Computed values

- SrNbO3 (space group No. 74), pressurized to 5 GPa: RPBE (remark: doubtful: it includes the strain energy of another functional's geometry) enthalpy difference with respect to the Pm-3m structure -3.00 meV/atom
- NaTaO3 (space group P4/mbm), at 8 GPa: PBE enthalpy difference with respect to the Pm-3m structure -30.24 meV/atom
- Si, pressurized to 10 GPa: LAK enthalpy difference with respect to the Pm-3m structure -376.4 meV/atom
- SrSnO3 (space group No. 63), pressurized to 7.5 GPa: MACE-MPA-0 (machine-learned potential) enthalpy difference with respect to the Pm-3m structure -45.88 meV/atom
- rhombohedral LaAlO3, pressurized to 9 GPa: PBE (remark: doubtful: it includes the strain energy of another functional's geometry) enthalpy difference with respect to the Pm-3m structure -1.53 meV/atom
- cubic perovskite PbSnO3, p = 4 GPa, initial space group Pmmm: PET-OMat-S (machine-learned potential) enthalpy difference with respect to the Pm-3m structure 0.00 meV/atom
- cubic PbHfO3 (space group Pm-3m), at 4 GPa, started as Pmmm: r2SCAN (remark: doubtful: it includes the strain energy of another functional's geometry) enthalpy difference with respect to the Pm-3m structure -0.01 meV/atom
- cubic SrZrO3 (space group Pm-3m), at 5 GPa, started as Pmmm: PBE enthalpy difference with respect to the Pm-3m structure 0.00 meV/atom
- Fe3Pd (space group No. 65), pressurized to 3 GPa: MEAM (force field) enthalpy difference with respect to the Pm-3m structure 131.5 meV/atom